DFT results

Task: estimate the r²SCAN with spin–orbit coupling result for holes in SrAg2SnSe2S2 (C2) (remark: The undoped crystal's own electrons and holes change the coefficient by 10 μV/K or more up to 10¹⁸ per cm³ at 600 K and up to 10¹⁹ at 900 K, and the second set's often at heavier doping and lower temperature too. Those values hang on the gap, and on giving electrons and holes the same relaxation time. r2SCAN usually makes a gap too narrow. HSE06 gives these bands a gap of 0.83 eV).
Answer: S (600 K, doping 1e+18 cm⁻³) 287 μV/K, S (600 K, doping 1e+19 cm⁻³) 282 μV/K and S (600 K, doping 1e+20 cm⁻³) 116 μV/K

Q: What does r²SCAN with spin–orbit coupling give for holes in Ca2PdF6 (Cmce) (remark: The undoped crystal's own electrons and holes change the coefficient by 10 μV/K or more up to 10¹⁸ per cm³ at 900 K, and the second set's often at heavier doping and lower temperature too. Those values hang on the gap, and on giving electrons and holes the same relaxation time. r2SCAN usually makes a gap too narrow. HSE06 gives these bands a gap of 3.76 eV; The holes are so heavy that they may hop rather than move in bands, which the calculation assumes)?
A: The (S²σ/τ)_max at T = 300 K is 0.48 ×10¹⁰ W/(m K² s), the (S²σ/τ)_max at T = 600 K is 0.25 ×10¹⁰ W/(m K² s) and the (S²σ/τ)_max at T = 900 K is 0.17 ×10¹⁰ W/(m K² s).

Q: What does DFT (r2SCAN) give for PdP2O6 (Pmna) (at 300 K)?
A: The median mean free path of heat-carrying phonons is 52 nm, the median speed of heat-carrying phonons is 2.8 km s⁻¹ and the τ_median of heat-conducting phonons is 18 ps.

Task: estimate the PBEsol with spin–orbit coupling result for LiLaSn2 (Cmcm).
Answer: (1/ρ)(dρ/dT) at 300 K 0.35 % per K, specific electrical resistance at 77 K 11 μΩ·cm, ρ_wire (8 nm, 300 K, best of three axes) 67 μΩ·cm, current-weighted average electron MFP ⟨ℓ⟩ at 300 K 7.2 nm, Drude lifetime τD at T = 300 K 12 fs and electronic thermal conductivity from the Wiedemann–Franz law at 300 K 15 W/m·K

Task: estimate the HSE06 with spin–orbit coupling result for Pd3TlH (Pm-3m).
Answer: Seebeck coefficient α at 300 K without doping 8 μV/K, Seebeck coefficient α at 600 K without doping 15 μV/K and Seebeck coefficient α at 900 K without doping 22 μV/K

Q: What does DFT (r2SCAN) give for ZrFeIrAl (F-43m)?
A: The phonon free energy Fph(50 K) is 40 meV atom⁻¹, the phonon free energy Fph(100 K) is 38 meV atom⁻¹, the phonon free energy Fph(200 K) is 25 meV atom⁻¹, the phonon free energy Fph(298 K) is 1 meV atom⁻¹, the phonon free energy Fph(600 K) is -111 meV atom⁻¹ and the phonon free energy Fph(1000 K) is -320 meV atom⁻¹.

Q: What does HSE06 with spin–orbit coupling give for ScPSe4 (P-1)?
A: The undoped Seebeck coefficient along the best-conducting direction at 900 K is -19 μV/K, the S (undoped, second-best conducting axis, 900 K) is -878 μV/K and the Seebeck coefficient α without doping (third most conductive axis, T = 900 K) is 328 μV/K.

Q: What does DFT (r2SCAN) give for SrCuCrS3 (P2_1/m)?
A: The maximum phonon frequency is 338 cm⁻¹, the highest zone-centre LO frequency is 332 cm⁻¹, the phonon band centre is 199 cm⁻¹, the Debye temperature from the mean phonon frequency is 382 K, the widest phononic band gap is 0 cm⁻¹ and the E_ZPE is 37.0 meV atom⁻¹.

Task: estimate the DFT (r2SCAN) result for MgZn3O4 (Cm) (at 600 K).
Answer: κL along a in a single 100 nm grain 7.3 W/m·K, grain-interior phonon thermal conductivity parallel to b at 100 nm grain size 9.4 W/m·K and κL ∥ c (within one 100 nm grain) 6.9 W/m·K

Q: What does r²SCAN with spin–orbit coupling give for holes in YNb3S6 (P63/mcm) (remark: The undoped crystal's own electrons and holes change the coefficient by 10 μV/K or more up to 10¹⁸ per cm³ at 600 K and up to 10¹⁹ at 900 K, and the second set's often at heavier doping and lower temperature too. Those values hang on the gap, and on giving electrons and holes the same relaxation time. r2SCAN usually makes a gap too narrow. HSE06 gives these bands a gap of 0.85 eV)?
A: The S (300 K, doping 1e+18 cm⁻³) is 406 μV/K, the S (300 K, doping 1e+19 cm⁻³) is 215 μV/K, the S (300 K, doping 1e+20 cm⁻³) is 75 μV/K and the S (300 K, doping 1e+21 cm⁻³) is 39 μV/K.

Task: estimate the r²SCAN+rVV10 result for Pa2N3Cl (C2/m).
Answer: constant-volume specific heat capacity at 298 K 0.224 J g⁻¹ K⁻¹

Q: What does DFT (r2SCAN) give for InAs3O9 (Cc) (remark: signs depend on the cell's orientation)?
A: The d31 is -2.5 pC/N, the d32 is 4.6 pC/N, the d33 is -4.5 pC/N and the d35 is -8.0 pC/N.

Task: estimate the DFT (r2SCAN) result for LaPdAu4 (P-6m2).
Answer: high-energy cut-off of the phonon spectrum 26 meV

Q: What does r²SCAN+rVV10 give for FeNbTe3 (P2_1/m) (at 300 K)?
A: The median mean free path of heat-carrying phonons is 38 nm, the median speed of heat-carrying phonons is 1.6 km s⁻¹ and the τ_median of heat-conducting phonons is 21 ps.

Task: estimate the r²SCAN with spin–orbit coupling result for electrons in ScGaAl2O6 (C2/c).
Answer: (S²σ/τ)_max at T = 300 K 12 ×10¹⁰ W/(m K² s), (S²σ/τ)_max at T = 600 K 23 ×10¹⁰ W/(m K² s) and (S²σ/τ)_max at T = 900 K 31 ×10¹⁰ W/(m K² s)

Q: What does r²SCAN with spin–orbit coupling give for electrons in Li2HfO3 (C2/c)?
A: The (PF/τ)_max (300 K, abs(S) ≥ 100 μV/K) is 5.5 ×10¹⁰ W/(m K² s).